Relaxed structures from a DFT study of a free-standing 0.64 nm diameter [10-10] nanowire of Pd2Al3 (P-3m1); 15 atoms per repeat

They can include metastable forms, forms that only their symmetry keeps from distorting, and reference structures, such as a clean host or a free molecule. Many lattices were held, and may come from another functional.

A wire (9 Al and 6 Pd atoms), relaxed in PBEsol:
15
Lattice="7.3065 0 0 0 16.6 0 0 -8.3 14.376" pbc="T F F"
Pd 2.851 4.149 4.975
Al 5.367 4.153 5.319
Al 1.043 2.611 5.611
Al 1.044 5.688 5.612
Pd 6.044 2.197 6.583
Pd 6.046 6.105 6.59
Al 3.503 2.605 6.863
Al 3.504 5.695 6.86
Al 7.181 4.149 7.678
Pd 1.223 2.147 8.062
Pd 1.228 6.15 8.064
Pd 4.781 4.155 8.525
Al 2.352 4.146 8.947
Al 6.115 2.115 9.061
Al 6.127 6.184 9.069

A wire (9 Al and 6 Pd atoms), relaxed in PBEsol:
15
Lattice="7.3065 0 0 0 16.6 0 0 -8.3 14.376" pbc="T F F"
Pd 2.944 4.152 5.113
Al 5.413 4.151 5.277
Al 1.169 2.586 5.61
Al 1.166 5.716 5.609
Pd 6.118 2.138 6.4
Pd 6.116 6.165 6.399
Al 3.627 2.646 7.044
Al 3.626 5.654 7.045
Al 7.029 4.15 7.676
Pd 1.175 2.172 8.032
Pd 1.173 6.125 8.032
Al 5.971 1.986 8.859
Pd 4.722 4.148 8.886
Al 5.968 6.312 8.859
Al 2.235 4.149 8.979

A wire (9 Al and 6 Pd atoms), relaxed in r2SCAN:
15
Lattice="7.3065 0 0 0 16.6 0 0 -8.3 14.376" pbc="T F F"
Pd 2.85 4.149 4.953
Al 5.372 4.153 5.359
Al 1.065 2.598 5.648
Al 1.066 5.7 5.649
Pd 6.046 2.179 6.567
Pd 6.049 6.122 6.576
Al 3.499 2.584 6.845
Al 3.5 5.717 6.842
Al 7.181 4.148 7.69
Pd 1.217 2.134 8.091
Pd 1.225 6.163 8.094
Pd 4.774 4.157 8.495
Al 2.356 4.146 8.906
Al 6.095 2.115 9.046
Al 6.113 6.187 9.058
